Within r²SCAN+U+rVV10, KLi2TiCl6 in No. 2 is found to have a nearest-neighbour Ti–Cl distance of 2.43 Å, a nearest-neighbour Li–Cl distance of 2.47 Å and a nearest-neighbour K–Cl distance of 3.10 Å.